| Crystal | Symmetry | Theory | Mean Bader charge (Mg) [e] | Mean Bader charge (Co) [e] | Mean Bader charge (Ru) [e] | Mean Bader charge (Ge) [e] |
|---|---|---|---|---|---|---|
| MgCoRuGe | F-43m, no. 216 | r2SCAN meta-GGA | 1.60 | -0.36 | -1.12 | -0.12 |